[harmonic transition-state theory on r2SCAN+rVV10//rev-vdW-DF2] CHCHCCHCH(a) → CHCHCCHC(a) + H(a) on the Rh(100) facet (remark: the same calculation in rev-vdW-DF2 missed its lab check on barriers): log10(kf/s⁻¹) at 200 °C = 4.2, log10(kf/s⁻¹) at 300 °C = 5.8, log10(kf/s⁻¹) at 400 °C = 6.9, log10 of the backward rate constant in site⁻¹ s⁻¹ at 300 °C and unit coverages = 6.9